Calculated properties

Task: estimate the r2SCAN-D4/SMD//B3LYP-D4 result for the aqueous cleavage of the Si-O bond of SiF3-OGe(OH)3 (a cluster model of SiGe's oxide) by water (helped by H3PO4) (3 further explicit waters, etchant at 1 mol/L, associative path) (remark: this method missed its lab check).
Answer: Gibbs energy of the third intermediate relative to the separated reactants (adduct, 25 °C) 15.2 kJ/mol, Gibbs energy of the fourth transition state relative to the separated reactants (H transfer, 25 °C) 19.7 kJ/mol, Gibbs energy of the fourth intermediate relative to the separated reactants (adduct, 25 °C) 11.1 kJ/mol, Gibbs energy of the fifth intermediate relative to the separated reactants (adduct, 25 °C) 20.7 kJ/mol and Gibbs energy of the product complex relative to the separated reactants (25 °C) 20.6 kJ/mol

Task: estimate the transition-state theory on r2SCAN-D4//PBE0-D3(BJ) result for the gas-phase reaction ZrCp2Me2 + H2O → ZrCp2Me(OH) + CH4 (remark: not checked against measurements; the barrier from the reactants' complex may be much higher).
Answer: log10 of the rate per molecule in s⁻¹ under 100 Pa of the co-reactant (200 °C) 0.2, log10 of the rate per molecule in s⁻¹ under 100 Pa of the co-reactant (300 °C) 0.4 and log10 of the rate per molecule in s⁻¹ under 100 Pa of the co-reactant (400 °C) 0.6